Formula	System	Theory	Remark	ΔE$_B$(Co 2p3/2) relative to the substrate line [eV]
pristine Co(0001)	surface Co atom (bonded to 9 Co, and to C and O of the adsorbate; level with the adsorbate-free surface's top heavy atom; one of 3 alike) beside intact adsorbed Mo(CO)6, surface concentration Γ = 1.19 nm⁻²	PBEsol ΔSCF on r2SCAN+rVV10 geometries	its lab check passed, but had no case like this; at best metastable, as a reacted form is lower; about the mean of a spin-split line	-0.08